DFT results

Crystal  System  Method  Remark  Nuclear quadrupole coupling constant C_Q of ¹⁷O [MHz]
low-density amorphous structure of InGaZnO<sub>4</sub> at 4.75 grams per cubic centimetre  O atom (bonded to 1 In, 2 Ga and 1 Zn; 2.92 Å from the defect) at an O vacancy holding one H (charge +1; as H on metal; the missing O was bonded to 2 In and 1 Zn; nearest metals In at 2.1 Å, Zn at 2.5 Å, In at 2.6 Å, Zn at 2.9 Å and Zn at 3.7 Å)  HSE06 on r²SCAN geometries  such values missed their lab check; a learned potential made the glass  4.55